Calculated properties

Ta₂BaO₆ [P4/mmm, no. 123]; DFT (PBEsol); incompressibility: 210 GPa
SnZn₂AuCa [I4mm, no. 107]; SevenNet-l3i5 (machine-learned potential); lowest zone-center optical phonon frequency (negative if imaginary): 29.39 cm⁻¹
AlAgMg₂Se₄ [I-42m, no. 121], (001) in-plane biaxial strain of +0.8%; BEEF-vdW; atomic volume: 26.6 A^3/atom
VZrGe [P4/nmm, no. 129]; DFT (PBEsol); DOS near E_F (about ±0.2 eV): 0.460 states/eV per atom; G_VRH: 74.73 GPa; polycrystalline Young's modulus (Hill): 194.2 GPa; single-crystal elastic constant C11: 209.9 GPa; single-crystal elastic constant C12: 175.9 GPa; single-crystal elastic constant C13: 91.60 GPa
TiFr₂Cl₆ [Fm-3m, no. 225]; r2SCAN meta-GGA; orientationally averaged electronic relative permittivity ε_r,∞: 2.993; isotropically averaged refractive index n(λ → ∞): 1.730; birefringence (n_e − n_o): 0.000
Pd₂ZrSi₂ [I4/mmm, no. 139]; DFT (PBEsol); single-crystal elastic constant C33: 285.1 GPa; single-crystal elastic constant C44: 66.10 GPa; ν_VRH: 0.346; v_L (polycrystal): 5.787 km/s; speed of sound (shear waves, polycrystal): 2.807 km/s; Debye temperature (elastic): 376.2 K
HgCd₃S₂Te₂ [P3m1, no. 156], uniaxial strain ∥ [0001]: +2%; DFT-LDA; E_strain: 2.302 meV atom⁻¹; uniaxial stress (+ tensile, − compressive): 1.300 GPa
ordered Sc₀.₇₅Al₀.₂₅N [R-3m, no. 166], +2% biaxial strain in (0001), no Poisson relaxation; DFT (PBEsol); E_strain: 13.63 meV atom⁻¹; average in-plane normal stress (+ tensile, − compressive): 10.38 GPa
C15 Co₂Zr [Fd-3m, no. 227], uniaxial strain ∥ [001]: +1.6%; TM; DOS near E_F (about ±0.2 eV): 1.272 states/eV per atom; E_strain: 2.316 meV atom⁻¹; uniaxial stress (+ tensile, − compressive): 3.449 GPa
TiCs₂Se₃ [Cmcm, no. 63], +2% biaxial strain in (010), no Poisson relaxation; DFT (PBEsol) (remark: without LO-TO splitting); highest-frequency Γ mode without LO–TO splitting: 351 cm⁻¹
Zr₄AsN₂S [P-6m2, no. 187]; HSEsol; computed energy gap: 0.00 eV
NbTiPd2Cu2Al2 [P-4m2]; DFT (PBEsol); lowest zone-center optical phonon frequency (negative if imaginary): 55.64 cm⁻¹; phonon-limited in-plane resistivity ρ_ab at 300 K: 41.27 μΩ cm; ρ_ph(300 K) along c: 67.52 μΩ cm; electron-phonon coupling parameter: 0.445; electron mean free path at 300 K: 4.271 nm
Ag₂Ta [Cmcm, no. 63]; DFT (PBEsol); v_L (polycrystal): 4.204 km/s; speed of sound (shear waves, polycrystal): 1.988 km/s; Debye temperature (elastic): 259.9 K
PbSnHf₄As₆ [I-42m, no. 121], at the lattice parameters of Hf₄PbGeAs₆; PET-OMat-S (machine-learned potential); lowest zone-center optical phonon frequency (negative if imaginary): 55.25 cm⁻¹
IrRuO4 [Cmmm], 1 + 1 superlattice; SevenNet-l3i5 (machine-learned potential); atomic volume: 11.0 A^3/atom
ThBaRb₂Se₄ [P2/m, no. 10]; PET-OMat-S (machine-learned potential); lowest zone-center optical phonon frequency (negative if imaginary): 41.05 cm⁻¹